Calculated properties

* NaCuGaBO4 (space group I-4): DFT (r2SCAN) formation energy -1.8 eV/atom
* RhNbO4 (space group I41md): DFT (PBEsol) formation energy -1.9 eV/atom
* KBaBO3 (space group C2/m): hybrid DFT (HSE06) (remark: doubtful: it includes the strain energy of another functional's geometry) formation energy -2.5 eV/atom
* WRh2 (space group Cmcm): mBEEF formation energy -0.3 eV/atom
* BaAuIn2Ge (space group I4mm): hybrid DFT (HSE06) formation energy -0.6 eV/atom
* HfW2ZrSi4 (space group Pm): TM (remark: doubtful: it includes the strain energy of another functional's geometry) formation energy -0.6 eV/atom
* KInS2 (space group P3m1): RPA@r2SCAN formation energy -1.1 eV/atom
* VWN2 (space group Pmm2): DFT (r2SCAN) formation energy -0.8 eV/atom
* KCuTe (space group P63/mmc): DFT-LDA formation energy -0.6 eV/atom
* Mg5SSe3Te (space group R3m): r2SCAN+rVV10 (remark: doubtful: it includes the strain energy of another functional's geometry) formation energy -1.4 eV/atom
* thortveitite-type Lu2Si2O7: SCAN+rVV10 formation energy -3.6 eV/atom
* LaZnAl (space group Ima2): r2SCAN+rVV10 (remark: doubtful: it includes the strain energy of another functional's geometry) formation energy -0.5 eV/atom